First-principles data

monoclinic ordered Sb$_2$Se$_{0.5}$S$_{0.5}$Te$_2$ (Pm) / PBE+SOC (remark: doubtful: it includes the strain energy of another functional's geometry) / energy of mixing from Sb2SeTe2 and Sb2STe2 in the P21/m structure 0.289 meV/atom